Calculated properties

We ran DD-PBE0 on diffusion of the O vacancy along the Σ3 (112)[1-10] symmetric tilt grain boundary in rock-salt MgO (charge 0) (remark: the same calculation in r2SCAN missed its lab check; not relaxed in its magnetic state) and found that its segregation energy from the same defect in bulk MgO (negative if bound) is -0.77 eV.